PET-OMat-S (machine-learned potential) predicts that GeB2Se4 in I422 (remark: without LO-TO splitting) has a maximum zone-center phonon frequency (no LO-TO splitting) of 684 cm⁻¹. PET-OMat-S (machine-learned potential) gives ScFeGa5 in P4/mmm (remark: without LO-TO splitting) a maximum zone-center phonon frequency (no LO-TO splitting) of 284 cm⁻¹. r2SCAN+D3(BJ) gives W₂SnS₃Se₃ in #8 ((001) in-plane biaxial strain of +1.6%, no out-of-plane cell relaxation) (remark: without LO-TO splitting) a maximum zone-center phonon frequency (no LO-TO splitting) of 380 cm⁻¹. PBEsol predicts that WCu₂Ni in #123 (remark: without LO-TO splitting) has a maximum zone-center phonon frequency (no LO-TO splitting) of 225 cm⁻¹.